DFT results

Crystal & Symmetry & Case & Functional & Remark & Result \\
\hline
CH₃CH(CH₃)NCCH₂/NiSi(010) (Ni/Si-terminated, axis convention b < a < c) & - & - & r2SCAN+rVV10//rev-vdW-DF2 & the same calculation in rev-vdW-DF2 missed its lab check & adsorbate binding energy (negative = attractive) -3.32 eV; formation energy referenced to gas-phase CH₄, NH₃ and H₂ 3.58 eV \\
TiF₄* → TiF₃* + F* on Si-terminated C54-TiSi₂(111) with 10.3 Cl/nm² preadsorbed & - & supercell area of 1.36 nm² & harmonic transition-state theory on r2SCAN+rVV10//rev-vdW-DF2 & the same calculation in rev-vdW-DF2 missed its lab check on clean surfaces' barriers; the surface itself rearranges; counts from the reactant's rearranged layer; the top may be too high, as its layer is in a higher form than the reactant's; may include a further rebuilding of the surface; a lower path, on which other bonds change too, may exist; only an estimate, as no saddle converged; may be too fast, as any rise to the separated fragments isn't counted & log10(reaction probability per collision from the gas) at 300 °C, site blocking by the layer ignored -22.9 \\
a shorted capacitor of polar (Pca21) Hf0.5Zr0.5O2 (001) between CoSi2(110) electrodes & - & 8 cation planes thick, ordered alloy, fluorite-type CoSi2 strained to fit the film, abrupt single-domain model, polarization counted from cubic fluorite & RPBE on r2SCAN+rVV10 geometries & the same calculation in HSE06 missed its lab check & electron injection barrier at the electrode to which the polarization points 1.80 eV \\
sinoite (disilicon dinitride oxide) & - & N on the O site, net magnetization 1 μB (q = 0), 0 μB (q = -1) & HSE & from an extrapolated curve; such barriers missed their lab check, and real ones can be far lower & classical activation energy for hole capture at charge -1, from the CC diagram 0.30 eV \\
bare tetragonal SrTiO3(001), SrO-ended & - & ordered monolayer of the amine C6H7N (R-NH2 → RNH2*, R = phenyl), 2.2 molecules/nm², 2 per cell & BEEF-vdW on rev-vdW-DF2 geometries & this kind of calculation missed its lab check; such changes were mostly too negative; protons moved, so the layer isn't quite the equation's product & change in work function after coating, taken as the vacuum-level step with band bending neglected 0.99 eV \\
monoclinic zirconium oxide & P2₁/c & Ca-N pair (Ca_Zr–N_O), charge +2, spin 1/2, on the O site with 3 Zr at a mean 2.09 Å, about C1 symmetry, nucleus: Zr with 7 O at 2.03 to 2.27 Å and 1 N at 2.58 Å, 2.58 Å from the atom with the most spin & PBEsol on HSE06 geometries & the isotropic part is numerically unsure by about 3 MHz; the isotropic part lacks core polarization & isotropic hyperfine parameter a for zirconium-91 -15.1 MHz \\
ordered Hf₀.₅Zr₀.₅O₂ & Pc & Rh dopant on a Hf site, overall spin moment 1 μB when the defect charge is -4, 0 μB when it is -5, metastable arrangement when it is -5 & r²SCAN & it has rearranged away from the named sites; one charge is never the lowest (negative U); such barriers missed their lab check, and real ones can be far lower & classical e⁻ capture barrier (CCD curve crossing, q_initial = -4) 0.15 eV; ΔEb for e⁻ capture (Marcus), initial charge state -4 0.15 eV \\
amorphous 2:3:1 indium-gallium-zinc oxide & - & In atom (bonded to 4 O and 1 H; to 5 O without the defect; 1.88 Å from the defect) at interstitial H (charge -1; as H on metal; nearest metals Ga at 1.7 Å, In at 1.9 Å, Ga at 2.8 Å, Ga at 3.0 Å and Ga at 3.0 Å) & HSE06 on r2SCAN geometries & such values missed their lab check, which had only other elements; a learned potential made the glass; usually not the lowest form at this charge & ¹¹⁵In NQCC (C_Q) 248 MHz \\
Na segregated at the Σ5 (310)[001] symmetric tilt grain boundary in bcc Mo & - & solute swapped for a Mo atom 1.2 Å from the plane of the boundary, one per 0.78 nm² of boundary area & r²SCAN & this method missed its lab check & solute binding energy relative to a substitutional site in bulk Mo, negative if bound -0.53 eV \\
amorphous In-Ga-Zn oxide (In:Ga:Zn = 3:1:1) & - & Zn atom (bonded to 4 O; 2.54 Å from the defect) at interstitial H (charge -1; as a hydroxyl; nearest metals Zn at 2.5 Å, Ga at 2.7 Å, In at 2.7 Å, Zn at 2.7 Å and In at 2.9 Å) & LAK on r2SCAN geometries & such values missed their lab check; a learned potential made the glass; it may ionize in a larger cell; metals trap two of the electrons, and in HSE06 such forms are almost never as stable as charge +1 & ⁶⁷Zn quadrupole coupling constant (C_Q) -9.3 MHz \\
a 6-atom In cluster on bare TiC(100) & - & lowest form found, unreacted with the surface & GGA-PBEsol & the same calculation in r2SCAN+rVV10 missed its lab check; a larger cell may hold a lower, longer shape & per-atom dissociation energy of the supported cluster into isolated adatoms 0.46 eV; energy to remove one atom from the cluster as an isolated adatom 0.48 eV; cluster binding energy per atom with respect to atoms in vacuum (> 0 if bound) 2.74 eV; fragmentation energy, N → 4 + 2 atoms, both fragments adsorbed 0.94 eV; fragmentation energy, N → 3 + 3 atoms, both fragments adsorbed 1.23 eV \\
α-cristobalite SiO₂(101) surface with 4.9 single silanols/nm² & - & etch step (*CH2)(*O)2SiF + H(g) → (*CH2)(*O)SiHF + *O• (H• breaking the Si-O back bond, from the Si side; CH2 in place of one of the site's O neighbours), cell area 1.63 nm² & r2SCAN+rVV10 & the saddle may be that of another motion & vibrational zero-point correction to ΔE‡ with respect to the pre-reaction adsorption complex 0.12 eV; transition-state ZPVE relative to that of the separated reactants 0.16 eV \\